Calculated properties

r2SCAN meta-GGA gives Zn2SnO4 (P4122) with Ta on 25% of the Sn sites (3.1×10²¹ cm⁻³) (periodic array of neutral dopants, at the undoped r2SCAN lattice, no spin-orbit coupling) (remark: not checked against measurements) a retained spectral weight (unfolded band, Fermi surface) of 61 %, a fraction of the band's weight on tantalum at the Fermi surface of 19 % and a projection of the pristine host band onto the atom the dopant replaces, at the Fermi surface of 5.5 %.